Simulation summary

Within harmonic transition-state theory on rev-vdW-DF2, MoO2Cl2(a) → MoOCl2(a) + O(a) on the Mo(321) surface with a preadsorbed silicon density of 5.4 atoms/nm² (cell cross-section 1.11 nm^2) (remark: this method missed its lab check on clean surfaces' barriers; it may split as it lands; may be too fast, as any rise to the separated fragments isn't counted) is found to have a log10 of the forward rate constant in s⁻¹ (200 °C) of 9.0, a log10 of the forward rate constant in s⁻¹ (300 °C) of 9.6 and a log10 of the forward rate constant in s⁻¹ (400 °C) of 10.0. Within harmonic transition-state theory on r2SCAN+rVV10//rev-vdW-DF2, the reaction Rh(cod)(Cp)* → Rh(cyclo[CCHCHCHCH])(cod)* + H* on Rh(211) (cod: 1,5-cyclooctadiene) (remark: the same calculation in rev-vdW-DF2 missed its lab check on barriers; an adsorbate's ring lies on the surface, and has nearly left its metal; the slab's lower magnetic state isn't used) is found to have a log10 of the forward rate constant in s⁻¹ (200 °C) of 10.7, a log10 of the forward rate constant in s⁻¹ (300 °C) of 11.1, a log10 of the forward rate constant in s⁻¹ (400 °C) of 11.5 and a log10 of the backward rate constant in s⁻¹ (300 °C, per site at unit coverages) of -0.6. the reaction Ru(C6H6)(tmm)* → Ru(CH2C(CH)CH2)(C6H6)* + H* on Ru(0001) precovered with 10.1 O per nm² (1.59 nm² cell, tmm: trimethylenemethane) was studied in harmonic transition-state theory on r2SCAN+rVV10//rev-vdW-DF2 (remark: the same calculation in rev-vdW-DF2 missed its lab check on clean surfaces' barriers; may be too fast, as any rise to the separated fragments isn't counted), where its log10 of the forward rate constant in s⁻¹ (200 °C) equals 2.6, its log10 of the forward rate constant in s⁻¹ (300 °C) equals 4.5 and its log10 of the forward rate constant in s⁻¹ (400 °C) equals 5.8. the reaction cyclo[C(CH2O)CHCHCHCH]* → cyclo[C(CH2)CHCHCHCH]* + O* on Ir(100) was studied in harmonic transition-state theory on optB88-vdW//rev-vdW-DF2 (remark: the same calculation in rev-vdW-DF2 missed its lab check on barriers; the barrier may be too low, as DFT didn't follow the whole path), where its log10 of the forward rate constant in s⁻¹ (200 °C) equals 5.5, its log10 of the forward rate constant in s⁻¹ (300 °C) equals 6.9, its log10 of the forward rate constant in s⁻¹ (400 °C) equals 7.9 and its log10 of the backward rate constant in s⁻¹ (300 °C, per site at unit coverages) equals 3.8. surface decomposition of SiH2* to SiH* + H* on the Si termination of tetragonal-phase MoSi2(112) was studied in harmonic transition-state theory on r2SCAN+rVV10//rev-vdW-DF2 (remark: the same calculation in rev-vdW-DF2 missed its lab check on barriers), where its log10 of the forward rate constant in s⁻¹ (200 °C) equals 6.1, its log10 of the forward rate constant in s⁻¹ (300 °C) equals 7.3 and its log10 of the forward rate constant in s⁻¹ (400 °C) equals 8.1.